{"compound": "wurtzite AlN", "space_group": "P63mc", "system": "C on N's site next to Ca on Al's site, charge +1, spin 1/2, about Cs symmetry", "method": "r2SCAN on HSE06 geometries", "remark": "this charge is never the stable one", "total spin-up minus spin-down population of the Al atoms [electrons]": -0.01, "total spin-up minus spin-down population of the C atoms [electrons]": 0.00, "total spin-up minus spin-down population of the Ca atoms [electrons]": 0.05, "total spin-up minus spin-down population of the N atoms [electrons]": 0.96}
{"compound": "corundum (Al₂O₃)", "system": "Mg_{Al}-Cl_{O} associate, charge state +1, total spin 1/2, approximate point group C1", "method": "r2SCAN on HSE06 geometries", "remark": "this charge is never the stable one", "total spin-up minus spin-down population of the Al atoms [electrons]": -0.02, "total spin-up minus spin-down population of the Cl atoms [electrons]": 0.01, "total spin-up minus spin-down population of the Mg atoms [electrons]": 0.00, "total spin-up minus spin-down population of the O atoms [electrons]": 1.01}